First-principles data

[SevenNet-0 (machine-learned potential)] Hf3TiO8 in I-42m, neutral Hf vacancy (4-fold site), 24-atom cell, from the pure elements: E_form = 15.75 eV